Simulation summary

Formula; Space group; System; Method; Substitution energy [eV]
orthorhombic Pd5Cu3; Cmmm; Li_Cu (next to 2 Cu and 10 Pd), 1 in 12; DFT (r2SCAN); -0.69